optB88-vdW run on palladium selenide Pd3Se (#63), (100)-oriented surface, film 7.7 angstroms in thickness (remark: doubtful: it includes the strain energy of another functional's geometry) finished: surface energy = 1.40 J/m²
PET-OMat-S (machine-learned potential) run on Nb5AlSn2 (I4/mcm) finished: E_form = -0.23 eV per atom
DFT-LDA run on VMo2 intermetallic (#63) (remark: doubtful: it includes the strain energy of another functional's geometry) finished: E_form = -0.10 eV per atom
DFT (PBEsol) run on copper palladium bismuth selenide CuPdBiSe3 (#19), (001)-oriented surface, film 6.7 angstroms in thickness finished: ionization energy = 5.23 eV
DFT-LDA run on zirconium niobium nickel phosphide ZrNbNiP (#11), (010)-oriented surface, film 7.1 angstroms in thickness (remark: doubtful: it includes the strain energy of another functional's geometry) finished: surface energy = 2.60 J/m²
DFT (PBEsol) run on titanium niobium aluminum nitride Ti3NbAl2N2 (#156) finished: density of states within about 0.4 eV of the Fermi energy = 0.432 states/eV per atom
PET-OMat-S (machine-learned potential) run on Nb3Mo4 (R-3), W substituting for Nb, 1 in 12 finished: ΔE_sub = 0.01 eV
r2SCAN meta-GGA run on shandite-type Pd3Tl2S2, cadmium atom occupying a thallium lattice site (Cd_Tl) (8-fold site), 1-in-8 replacement finished: cell parameter a = 5.871 Å, cell length c = 14.11 Å, mean distance between the dopant and its 8 nearest neighbours = 2.928 Å, atomic volume change ΔΩ/Ω0 = -0.877 %
HSE06 hybrid DFT run on copper rhodium fluoride CuRhF6 (#163), oxygen atom occupying a fluorine lattice site (O_F), x_O = 2.78% (remark: doubtful: the cell isn't fully relaxed) finished: theoretical largest spacing between adjacent energy levels near the Fermi level = 1.044 eV, theoretical E_LUMO − E_HOMO = 1.044 eV, total magnetization of the cell = 13 μ_B, highest spin magnetic moment among all atomic sites = 1.226 μ_B
SOGGA run on Zr2Ni2Sn intermetallic (#136) finished: density of states within about 0.4 eV of the Fermi energy = 0.572 states/eV per atom
MS-PBEl run on palladium tin antimonide Pd6SnSb2 (#189), (10-10)-oriented surface, film 19.3 angstroms in thickness (remark: doubtful: it includes the strain energy of another functional's geometry) finished: surface energy = 1.03 J/m²
HISS run on In5N2P3 (010) (#8), film 5.8 angstroms in thickness finished: conduction band minimum below the vacuum level = 4.10 eV